With SevenNet-l3i5 (machine-learned potential), we obtain for LaBiScAlO6 [No. 82] a cell volume per atom of 12.2 Å³/atom.
Calculations on L12 AlPt3 with DFT-PBEsol yield a density ρ of 17.44 g cm⁻³, an average nearest-neighbor distance of 2.742 Å, a lattice parameter a of 3.877 Å and a mean bond length between the Al site and its 12 nearest neighbours of 2.742 Å. In experiments on it, a = 3.876 Å (Cu3Au type). In experiments on AlPt3 (phase not stated), the density is 17.453 g/cm³ (X-ray).
With SevenNet-0 (machine-learned potential), we obtain for tungsten zirconium titanium silicide (WZr2TiSi4) [No. 6] a K0 of 146 GPa.
With PBE+D3(BJ), we obtain for ordered GaAs0.25Sb0.75 [No. 38] a cell volume per atom of 27.7 Å³/atom.
With GLLB-SC, we obtain for cubic BaTiO3 [No. 221] (-1% uniaxial strain along [001]) a calculated smallest valence-to-conduction band gap at the same k-point of 3.832 eV. Experimentally, unstrained BaTiO3 (Pm-3m) has a band gap of 3.41 eV (thermal gap from high-temperature equilibrium conductivity (above 600 C), conductivity minimum vs PO2).
With DFT-r2SCAN, we obtain for sodium vanadium oxide (NaVO2) [No. 12] a net magnetic moment μ of 0.00 Bohr magnetons per atom.
Calculations on sodium lanthanum tin oxide (NaLaSn2O6) [No. 123] with r2SCAN0 yield a calculated band gap Eg of 4.45 eV.
With r2SCAN+rVV10, we obtain for W2NbMoGe2Si6 [No. 6] (-2% biaxial strain in the (001) plane) a calculated band gap Eg of 0.00 eV.
Calculations on GeZnO2 [No. 115] (on the lattice of CdZnO2) with DFT-PBE yield an average nearest-neighbor distance of 2.074 Å and a mean bond length between the Ge site and its 4 nearest neighbours of 2.208 Å.
Calculations on lead nickel molybdenum oxide (Pb2NiMoO6) [No. 225] with DFT-PBEsol yield an E_f of -1.41 eV/atom.
With DFT-PBEsol, we obtain for strontium magnesium sulfide (SrMgS2) [No. 123] (remark: without LO-TO splitting) a top zone-centre optical mode of 305 1/cm.
With GFN1-xTB (tight binding), we obtain for ordered WS1.25Se0.75 [No. 8] (+1% uniaxial strain along [001]) a calculated band gap Eg of 1.50 eV.